First-principles data

We ran PET-MAD-S 1.6 (machine-learned potential) on the (110) face of RhLaGe (C2/m) (8.2 Å thick film) and found that its surface energy γ is 1.39 J m⁻².